DFT-r2SCAN predicts that Zn$_3$Ga$_3$Sn (space group P6$_3$/mmc) has a nearest-neighbour Zn–Ga distance of 2.59 angstrom and a nearest-neighbour Zn–Sn distance of 2.88 angstrom. DFT-r2SCAN predicts that SrScPt$_2$Zn$_2$ (space group P$\bar{3}$m1) has a nearest-neighbour Pt–Zn distance of 2.53 angstrom, a nearest-neighbour Sc–Pt distance of 2.88 angstrom and a nearest-neighbour Sr–Zn distance of 3.40 angstrom. r²SCAN+rVV10 gives Cs$_2$RbBr$_3$ (space group Immm) a nearest-neighbour Rb–Br distance of 3.44 angstrom and a nearest-neighbour Cs–Br distance of 3.56 angstrom. DFT-r2SCAN predicts that ThAgSn (space group P6$_3$/mmc) has a nearest-neighbour Ag–Sn distance of 2.76 angstrom and a nearest-neighbour Th–Sn distance of 3.37 angstrom. DFT-r2SCAN gives Ca$_2$NiAu (space group Amm2) a nearest-neighbour Ni–Au distance of 2.55 angstrom, a nearest-neighbour Ca–Ni distance of 3.03 angstrom and a nearest-neighbour Ca–Au distance of 3.04 angstrom. DFT-r2SCAN gives VMn2As (space group Fm-3m) a nearest-neighbour Mn–As distance of 2.65 angstrom and a nearest-neighbour V–Mn distance of 2.65 angstrom. r²SCAN+rVV10 gives K$_2$TeCl$_4$ (space group I4/mmm) a nearest-neighbour Te–Cl distance of 2.61 angstrom and a nearest-neighbour K–Cl distance of 3.24 angstrom. r²SCAN+rVV10 gives C$_4$H$_{12}$I$_4$PtS$_2$ (space group P2$_1$/c) a nearest-neighbour C–H distance of 1.09 angstrom, a nearest-neighbour C–S distance of 1.80 angstrom, a nearest-neighbour Pt–S distance of 2.38 angstrom and a nearest-neighbour Pt–I distance of 2.69 angstrom. DFT-r2SCAN gives Pd9Cu2Sn (space group P4/mmm) a nearest-neighbour Pd–Cu distance of 2.69 angstrom, a shortest Pd–Pd bond length of 2.70 angstrom and a nearest-neighbour Pd–Sn distance of 2.79 angstrom. DFT-r2SCAN predicts that Mg3Ag13 (space group P4mm) has a shortest Ag–Ag bond length of 2.89 angstrom and a nearest-neighbour Mg–Ag distance of 2.89 angstrom. r²SCAN+U predicts that Tl2PbCuF6 (space group P-1) has a nearest-neighbour Cu–F distance of 1.92 angstrom, a nearest-neighbour Pb–F distance of 2.43 angstrom and a nearest-neighbour Tl–F distance of 2.67 angstrom. DFT-r2SCAN predicts that TiNbPd$_{14}$ (space group P4/mmm) has a shortest Pd–Pd bond length of 2.72 angstrom, a nearest-neighbour Ti–Pd distance of 2.72 angstrom and a nearest-neighbour Nb–Pd distance of 2.73 angstrom.